First-principles data

| Compound | System | Theory | Remark | Result |
|---|---|---|---|---|
| Cl_O defect in a-In-Ga-Zn-O with a cation ratio of In:Ga:Zn = 1:3:2 | parent site O, CN = 4: Ga (1.89 Å), Zn (1.99, 1.99, 2.00 Å) | r2SCAN | a learned potential made the glass; not checked against measurements; one site in one model; in a larger cell the conduction band may take its electrons; the ion has left its site, so it's more like an interstitial near a neutral vacancy; includes a lasting rearrangement of the glass | (−/+) level's depth below the conduction band minimum -0.93 eV |
| Ti on W's site beside a vacancy of Se in free-standing monolayer 2H-WSe2 | - | r²SCAN+rVV10 | such values missed their lab check | (0/+) level relative to the valence band maximum -0.24 eV; (0/+) level's depth below the conduction band minimum 1.94 eV; (+1/0) charge transition level relative to the vacuum level -5.58 eV; (−/0) level relative to the valence band maximum 0.62 eV; (−/0) level's depth below the conduction band minimum 1.08 eV; (0/-1) charge transition level relative to the vacuum level -4.73 eV |
| dangling bond of Si3≡Si• type near the Si(001)/Si₂N₂O interface | 1.0 Å into the Si from interface 2, Fermi level at the VBM of Si, against H₂ molecules | HISS | one site in one model; not checked against measurements | formation energy of the defect in charge state +1 relative to the same site passivated by hydrogen 1.02 eV; formation energy of the defect in charge state 0 relative to the same site passivated by hydrogen 1.10 eV; formation energy of the defect in charge state -1 relative to the same site passivated by hydrogen 2.36 eV |
| a-InGaZnO₄ (cooling rate 270 K/ps) | Ga atom (bonded to 4 O; to 5 O without the defect; 2.96 Å from the defect) at an O vacancy holding one H (charge -1; as H on metal; the missing O was bonded to 2 In and 1 Ga; nearest metals Zn at 1.5 Å, In at 1.9 Å, Zn at 2.1 Å, Zn at 2.6 Å and Ga at 3.0 Å) | HSE06 on r²SCAN geometries | such values missed their lab check; a learned potential made the glass; metals trap two of the electrons, and in HSE06 such forms are almost never as stable as charge +1; includes a lasting rearrangement of the glass | NQCC C_Q for Ga-71 14.2 MHz |